DFT results

r2SCAN+rVV10//rev-vdW-DF2 gives the reaction Ru(PhEt)* → Ru(cyclo[C(CH2CH2)CHCHCHCHCH])* + H* on Ru(10-15) precovered with 13.3 O per nm² (1.35 nm² cell, PhEt: ethylbenzene) (remark: the same calculation in rev-vdW-DF2 missed its lab check on clean surfaces' barriers; the layer rearranges into a higher form than its reference, and a lower one may exist; the surface itself rearranges; the search may have missed a lower arrangement of the layer) a reverse E_a relative to isolated adsorbed products of 0.74 eV.
RPBE//rev-vdW-DF2 gives the reaction CH3CH2OH* → CH2CH2OH* + H* on Rh(111) precovered with 2.5 Me-amd per nm² (1.57 nm² cell, Me-amd: N,N'-dimethylacetamidinate) a reverse E_a relative to isolated adsorbed products of 0.34 eV.
r2SCAN+rVV10//rev-vdW-DF2 predicts that the elementary step SiH2I2* → SiH2I* + I* on the Co/Si-terminated CoSi(100) surface precovered by 2.6 acac nm⁻² (1.56 nm² cell, acac: acetylacetonate) (remark: the same calculation in rev-vdW-DF2 missed its lab check on clean surfaces' barriers; the layer rearranges into a higher form than its reference, and a lower one may exist; the slab's lower magnetic state isn't used) has a reverse E_a relative to isolated adsorbed products of 0.30 eV.